DFT results

## a-InGaZnO4 at a low density of 5.53 g/cm³, Ga atom (neighbours O at 1.76, 1.88, 1.88 and 1.90 Å; nearest metal Ga at 2.97 Å), quenched sample no. 5, free of defects
r²SCAN ΔSCF results
remark: not checked against measurements; a learned potential made the glass
core-level Ga 2p binding-energy shift (relative to its element's mean in the defect-free film): -0.16 eV